{"compound": "Be3Cd2S5", "space_group": "#119", "method": "MACE-MPA-0 (machine-learned potential)", "remark": "without LO-TO splitting", "highest zone-center phonon [cm⁻¹]": 565}